Formula, Space group, System, Functional, Result
Cu2Ni9Ru, "P-3m1, No. 164", H_i center, r²SCAN, binding energy Eb of one inserted H atom -0.04 eV; ΔV_rel(H_i) 2.0 Å3; difference in total cell magnetic moment (with minus without one interstitial H atom) -0.73 μ_B; decrease in total magnetic moment on adding one H atom 0.73 μ_B
CoSiTa, "F-43m, No. 216", H_i center, r²SCAN, binding energy Eb of one inserted H atom -1.38 eV; ΔV_rel(H_i) 2.3 Å3; difference in total cell magnetic moment (with minus without one interstitial H atom) 0.00 μ_B
Ge7Nb10, "P-31m, No. 162", H_i center, r²SCAN, binding energy Eb of one inserted H atom 0.10 eV; ΔV_rel(H_i) 1.0 Å3; difference in total cell magnetic moment (with minus without one interstitial H atom) 0.00 μ_B
Ru2FeSn, Fm-3m, interstitial H, r²SCAN, binding energy Eb of one inserted H atom -0.45 eV; ΔV_rel(H_i) 3.3 Å3; difference in total cell magnetic moment (with minus without one interstitial H atom) 0.11 μ_B; decrease in total magnetic moment on adding one H atom -0.11 μ_B